When C (phase not stated) is measured, the density is 2.25 g/cm³ (black form) and the cohesive energy is 716.7 kJ/mol (sublimation enthalpy at 298 K). Calculations on 9R diamond (C) in R-3m with r2SCAN yield a mass density of 3.53 g cm⁻³ and a cohesive energy per atom of 7.49 eV atom⁻¹.